Simulation summary

compound, space group, case, functional, remark, result
ScFe6Ge4 (scandium iron germanide), "R-3m, No. 166", "(0001) surface plane, 19.6 Å film", DFT (PBEsol), not the ground state, DOS within ~0.2 eV of EF 0.968 states/eV per atom; degree of spin polarisation around EF -28.84 %; highest spin magnetic moment among all atomic sites 2.038 Bohr magnetons
Cu2CdSnS2Se2, C2, "Br substituting for Se, 1 in 8", hybrid DFT (HSE06), -, computed energy separation between the highest filled and lowest empty states 0.000 eV
fcc gold(10-10) slab, -, 11.1 Å film, DFT (PBEsol), doubtful, DOS within ~0.2 eV of EF 0.289 states/eV per atom
TiNbCSn, "P-6m2, No. 187", "Pb on the Sn site (next to 6 Nb and 6 Sn), 1 in 8", TPSS, doubtful: it includes the strain energy of another functional's geometry, ΔE_sub 0.88 eV
Pt7Cu5 intermetallic, "C2/m, No. 12", -, hybrid DFT (HSE06), -, computed band gap 0.00 eV
CoPt2Ni intermetallic, "I4/mmm, No. 139", -, DFT (r2SCAN), -, formation energy -0.14 eV/atom
FeSb2Se4, "P-1, No. 2", "As on the Se site (site 2 of 4), 1 in 16", PET-OMat-S (machine-learned potential), not the ground state, ΔE_sub 0.59 eV
TaMoRhCo, Fmmm, -, GAM, -, volume per atom 14.5 Å³/atom
In3BN4, P63mc, -, r2SCAN+D4, -, formation energy -0.21 eV/atom
BaCdOPo, P63mc, "(11-20) surface, 4.5 Å film", r2SCAN+D4, -, ionisation energy 4.73 eV
TaPd6Cu5 intermetallic, "Cmmm, No. 65", "(010) surface plane, 11.8 Å film", DFT (PBEsol), -, surface energy σ 1.75 J m⁻²
BaPbCl4 (barium lead chloride), "P4/mmm, No. 123", "(101) surface plane, 12.2 Å film", rSCAN, doubtful: it includes the strain energy of another functional's geometry, surface energy σ 0.19 J m⁻²